First-principles data

| Crystal | Case | Functional | Remark | Isotropic hyperfine parameter a(⁶⁹Ga) [MHz] | Anisotropic part (A∥ − a_iso)/2 of the ⁶⁹Ga hyperfine interaction [MHz] |
|---|---|---|---|---|---|
| wurtzite gallium mononitride | vacancy-indium pair (V_Ga–In_Ga), charge -2, spin 1/2, about Cs symmetry, nucleus: Ga with 4 N at 1.94 to 1.95 Å, 4.4 Å from the atom with the most spin, mean of 2 alike | r²SCAN on HSE06 geometries | rough, as it's sensitive to the k-mesh; the isotropic part lacks core polarization; in a test radical the isotropic part was over 25% off the all-electron value | -8.04 | 0.91 |